Calculated properties

| compound | space group | system | functional | result |
|---|---|---|---|---|
| orthorhombic Ir2Co5NiGe4 | Fmm2 | - | LDA | density of states within about 0.4 eV of the Fermi level 1.114 states/eV per atom; spin polarisation near the Fermi level -42.97 %; largest spin moment on one atom 1.105 μB |
| hexagonal Hf5ZrO6 | P-6 | shear strain of +4.5% between the [1-100] and [0001] directions | r²SCAN | density of states within about 0.4 eV of the Fermi level 0.043 states/eV per atom; energy relative to the unstrained cell 11.44 meV/atom; shear stress 6.491 GPa |
| orthorhombic Pd2SO | Fmmm | - | r²SCAN+rVV10 | density of states within about 0.4 eV of the Fermi level 0.246 states/eV per atom |
| tetragonal WV2Cr | P4mm | - | SCAN+rVV10 | density of states within about 0.4 eV of the Fermi level 0.919 states/eV per atom |
| hexagonal HfMoCN | P-6 | - | BEEF-vdW | density of states within about 0.4 eV of the Fermi level 0.454 states/eV per atom |
| trigonal SnSi3 | P3m1 | - | r²SCAN+rVV10 | density of states within about 0.4 eV of the Fermi level 0.094 states/eV per atom |
| orthorhombic TaVNbRu | Imma | - | HSE06 | density of states within about 0.4 eV of the Fermi level 0.447 states/eV per atom; highest zone-centre vibration of the computed cell 294.9 cm⁻¹; energy of mixing from Ta2NbRu and V2NbRu in the P4/mmm structure 51.99 meV/atom |
| orthorhombic Ti3Mo | Imma | - | vdW-DF3-opt1 | density of states within about 0.4 eV of the Fermi level 1.418 states/eV per atom |
| triclinic Nb2Au | P-1 | - | PBEsol | density of states within about 0.4 eV of the Fermi level 0.900 states/eV per atom; highest zone-centre vibration of the computed cell 225.4 cm⁻¹ |
| tetragonal Hf2N | P4_2/mnm | - | r²SCAN+SOC | density of states within about 0.4 eV of the Fermi level 0.380 states/eV per atom |
| tetragonal Y2TiAlC | P4/mmm | - | SCAN+rVV10 | density of states within about 0.4 eV of the Fermi level 0.716 states/eV per atom |
| BaSr2ZrAl2O9 | P-3m1 | - | optB88-vdW | density of states within about 0.4 eV of the Fermi level 0.630 states/eV per atom; energy of mixing from Sr3ZrAl2O9 and Ba3ZrAl2O9 in the P-3m1 structure 8.711 meV/atom |